First-principles data

Zn2Sn2P3As [No. 5], +2% biaxial strain in the (010) plane / PBEsol / longest distance from P to its first shell of neighbours 2.541 Å / strain normal to the (010) plane -2.096 %
Al5PAs3Sb [No. 44] / PBE / longest distance from P to its first shell of neighbours 2.432 Å
TaNbP2 [No. 44], +2% biaxial strain in the (100) plane / PBEsol / longest distance from P to its first shell of neighbours 2.545 Å / strain normal to the (100) plane -1.674 %
SbGa2P2As [No. 44], -2% biaxial strain in the (100) plane / PBE / longest distance from P to its first shell of neighbours 2.377 Å / strain normal to the (100) plane 1.046 %
VMo3P4 [No. 25] / PBE / longest distance from P to its first shell of neighbours 2.481 Å
In3P2As [No. 44], +4.5% uniaxial strain along [100] / PBE / longest distance from P to its first shell of neighbours 2.632 Å / mean transverse strain -1.181 %
In2Ga2P3Sb [Amm2], -0.8% uniaxial strain along [100] / PBE / longest distance from P to its first shell of neighbours 2.594 Å / mean transverse strain 0.193 %
In5P2As2Sb [No. 44], +3% biaxial strain in the (001) plane / PBE / longest distance from P to its first shell of neighbours 2.656 Å / strain normal to the (001) plane -3.243 %
WP2 [Cmc21], +2% uniaxial strain along [010] / PBE / longest distance from P to its first shell of neighbours 2.178 Å / mean transverse strain -0.464 %
β-Li3PO4 [Pmn21], +0.75% biaxial strain in the (100) plane / PBE / longest distance from P to its first shell of neighbours 1.563 Å / strain normal to the (100) plane -0.536 %
GaAl3P2As2 [No. 6], +2% biaxial strain in the (001) plane / PBE / longest distance from P to its first shell of neighbours 2.450 Å / strain normal to the (001) plane -1.031 %